Computed values

DFT-r2SCAN predicts that Fe₃Cr₅ (Cmmm, No. 65) (remark: doubtful) has an average volume per atom of 12.3 Å^3/atom.
SG4 predicts that Li₆PO₅Br (F-43m, No. 216) has an average volume per atom of 10.9 Å^3/atom.